Calculated properties

HSE gives SnPTe3 in P21/m an average DOS within approximately ±0.2 eV of the Fermi level of 0.322 states/eV per atom.
GGA-PBEsol predicts that C5 Si2 Ta2 Ti1 in #156 (at p = 5 GPa) has an average DOS within approximately ±0.2 eV of the Fermi level of 0.370 states/eV per atom.
r²SCAN+rVV10 gives ZrMoS2Te2 in P-6m2 an average DOS within approximately ±0.2 eV of the Fermi level of 0.554 states/eV per atom.
HSE gives B2 IrAl in #221 (biaxial ε∥ = +0.75%, (111) plane) (remark: doubtful) an average DOS within approximately ±0.2 eV of the Fermi level of 0.153 states/eV per atom and a ⟨vF⟩ of 6.341 10⁵ m/s.
SCAN+rVV10 gives Al4 Co2 Rh1 Ru1 in #139 (+1.5% (001) biaxial strain, out-of-plane dimension fixed) (remark: doubtful: the average over energy may be far from the value at the Fermi level itself, and can even change the other way) an average DOS within approximately ±0.2 eV of the Fermi level of 0.246 states/eV per atom.
HSE gives Co3 Ir1 in #44 (+1.6% (001) biaxial strain, out-of-plane dimension fixed) an average DOS within approximately ±0.2 eV of the Fermi level of 0.348 states/eV per atom, a spin polarisation of the electronic states near the Fermi level of -21.91 % and a largest on-site spin moment of 2.141 Bohr magnetons.
r²SCAN predicts that Sr4Al5Cd in Amm2 has an average DOS within approximately ±0.2 eV of the Fermi level of 0.612 states/eV per atom, a G_Hill of 22.72 GPa, a Young's modulus (Voigt–Reuss–Hill average) of 55.36 GPa, a Poisson's ratio (Voigt–Reuss–Hill average) of 0.218, a speed of sound (longitudinal, polycrystalline) of 4.369 km/s and a polycrystalline shear wave velocity of 2.623 km/s.
HSE gives C15 LaNi2 in Fd-3m an average DOS within approximately ±0.2 eV of the Fermi level of 0.426 states/eV per atom.
DFT-LDA predicts that Ag4 Cu1 Ni1 Sn2 in #6 has an average DOS within approximately ±0.2 eV of the Fermi level of 0.360 states/eV per atom.
AM05 predicts that Fe1 Ge2 Sc1 Ta1 in #12 has an average DOS within approximately ±0.2 eV of the Fermi level of 0.474 states/eV per atom.
HSE gives La3 Mg4 Sr1 in #123 an average DOS within approximately ±0.2 eV of the Fermi level of 0.924 states/eV per atom.
HSE predicts that Ca2 Ga1 Pd6 in #12 (under uniaxial strain of -1% in the [100] direction) has an average DOS within approximately ±0.2 eV of the Fermi level of 0.242 states/eV per atom, an E(ε) − E(0) of 0.535 meV/atom and a uniaxial stress σ (positive in tension) of -0.940 GPa.
GGA-PBEsol predicts that Al4 Co3 Pt1 in #123 (ε = +1.5% along [110], all other strain components zero) has an average DOS within approximately ±0.2 eV of the Fermi level of 0.367 states/eV per atom, an E(ε) − E(0) of 2.801 meV/atom and a uniaxial stress σ (positive in tension) of 4.918 GPa.
DFT-LDA gives Al1 Ir1 Mg1 Rh1 in #216 (biaxial ε∥ = +1%, (001) plane) an average DOS within approximately ±0.2 eV of the Fermi level of 0.262 states/eV per atom, a ⟨vF⟩ of 9.399 10⁵ m/s, an E(ε) − E(0) of 3.018 meV/atom and an average in-plane normal stress (+ tensile, − compressive) of 3.578 GPa.
r²SCAN gives C4 Hf5 O1 in #166 (under uniaxial strain of -3% in the [11-20] direction) an average DOS within approximately ±0.2 eV of the Fermi level of 0.269 states/eV per atom, an E(ε) − E(0) of 15.74 meV/atom and a uniaxial stress σ (positive in tension) of -13.73 GPa.
r²SCAN+rVV10 gives Mo2SnS6 in P-3m1 an average DOS within approximately ±0.2 eV of the Fermi level of 0.272 states/eV per atom.
r²SCAN+D3(BJ) gives P5 Sb1 in #8 (biaxial ε∥ = -3%, (001) plane) an average DOS within approximately ±0.2 eV of the Fermi level of 0.120 states/eV per atom, an E(ε) − E(0) of 15.49 meV/atom and an average in-plane normal stress (+ tensile, − compressive) of -4.134 GPa.
r²SCAN gives Co1 Cu4 Ni5 in #123 (remark: doubtful: the average over energy may be far from the value at the Fermi level itself, and can even change the other way) an average DOS within approximately ±0.2 eV of the Fermi level of 0.884 states/eV per atom.
BLYP predicts that PdAu3Ga6 in P3m1 (at 16 GPa) has an average DOS within approximately ±0.2 eV of the Fermi level of 0.274 states/eV per atom.
GGA-PBEsol gives Pt4Mn5 in I4/mmm (on the lattice of Pt4Ni5) (remark: doubtful) an average DOS within approximately ±0.2 eV of the Fermi level of 0.995 states/eV per atom, a spin polarisation of the electronic states near the Fermi level of -9.41 % and a largest on-site spin moment of 2.191 Bohr magnetons.
r²SCAN-L predicts that α-Ti in P63/mmc (-0.5% biaxial strain in the (11-20) plane) has an average DOS within approximately ±0.2 eV of the Fermi level of 1.045 states/eV per atom, a ⟨vF⟩ of 2.719 10⁵ m/s, an E(ε) − E(0) of 0.805 meV/atom and an average in-plane normal stress (+ tensile, − compressive) of -0.973 GPa.
HSE predicts that Ca1 Cu1 Te2 in #123 (lattice fixed to that of CaAgTe2) has an average DOS within approximately ±0.2 eV of the Fermi level of 0.464 states/eV per atom and a ⟨vF⟩ of 6.118 10⁵ m/s.
HSE gives B4 Bi1 N2 P1 in #8 an average DOS within approximately ±0.2 eV of the Fermi level of 0.161 states/eV per atom.
HSE predicts that ordered PbZn0.5Hg0.5Te2 in #10 (at p = 6 GPa) has an average DOS within approximately ±0.2 eV of the Fermi level of 0.166 states/eV per atom.